Computed values

* ThCo4P3 [P4/mmm]: DFT (PBE) energy of formation -0.83 eV per atom
* KNaCuAs [Amm2]: DFT (r2SCAN) density 3.34 g/cm³, energy above competing phases 37 meV/atom, cohesive energy 2.60 eV/atom